First-principles data

free-standing (011) slab of polar orthorhombic (Pca21) ZrO2 with 8 cation layers, polar axis c, with 1 × (O replaced by N on the positive face and H⁺ added on the negative face) per 38 Å² cell by r²SCAN+rVV10 (remark: not checked against measurements) → mean bond length of N bound to 4 cations (inside the film) 2.14 Å, mean Bader charge of N bound to 4 cations (inside the film) -1.62 e
free-standing (101) slab of polar orthorhombic (Pca21) HfO2 with 8 cation layers, polar axis c, with 1 × (3 O replaced by 2 N) on each face per 36 Å² cell, faces named by its polarization as cut by r²SCAN+rVV10 (remark: not checked against measurements; the film left that phase as it relaxed, and what it became depends on the search) → mean bond length of N bound to 4 cations (inside the film) 2.14 Å, mean Bader charge of N bound to 4 cations (inside the film) -1.67 e